Simulation summary

## *CH3C(CH3)CH3 → *CH3C(CH2)CH3 + *H over Ru(10-15)
r2SCAN+rVV10//rev-vdW-DF2 results
remark: the same calculation in rev-vdW-DF2 missed its lab check
activation energy from the adsorbed reactant: 0.09 eV

## formation of Mo(CH3C(O)CHC(CH2)O)(acac)* and H* from Mo(acac)2* on Mo(321), acac: acetylacetonate
rev-vdW-DF2 results
remark: this method missed its lab check
activation energy from the adsorbed reactant: 0.11 eV